DFT results

## B7N8Sc (space group Pmm2)
PBE+D3(BJ) results
mass density: 2.494 g/cm³
average nearest-neighbor distance: 1.496 Å
a-axis length: 2.604 Å
b: 12.73 Å
c-axis length: 4.672 Å
average nearest-neighbor distance at the 3-coordinate Sc site: 1.742 Å

## HfNTi (space group Pmn21), +0.8% uniaxial strain along [010]
DFT (LDA) results
electronic density of states near the Fermi level (within about 0.2 eV): 0.479 states/eV per atom